When AlBSb$_{2}$ (space group I$\bar{4}$2d) is calculated with DFT (PBEsol), the formation energy referenced to the P42/mnm phases of AlSb and BSb is 177.3 meV/atom.
When Al$_{7}$BSb$_{8}$ (space group Imm2) is calculated with LAK (remark: doubtful: it includes the strain energy of another functional's geometry), the formation energy referenced to the P42/mnm phases of AlSb and BSb is 66.35 meV/atom.